With PBEsol, we obtain for monoclinic Rh8PbGe5Si2 in Pm (widely separated impurity pair) a density of states within about 0.4 eV of the Fermi level of 0.464 states/eV per atom and an interaction energy of the pair (negative for attraction) of -0.104 eV.
Calculations on monoclinic Pd7Ni5 in C2/m with SOGGA yield a density of states within about 0.4 eV of the Fermi level of 1.506 states/eV per atom, a spin polarisation near the Fermi level of -56.39 % and a largest spin moment on one atom of 0.856 μB.
Calculations on a neutral tin vacancy in hexagonal Ca3Sn in P63/m (24-atom simulation cell) with PBEsol yield a density of states within about 0.4 eV of the Fermi level of 0.694 states/eV per atom.
Calculations on gold at the platinum position (next to 2 Ag and 10 Pt) in hexagonal Pt13Ag3 in P-6m2 (1 in every 26 substituted) with LDA yield a density of states within about 0.4 eV of the Fermi level of 1.071 states/eV per atom.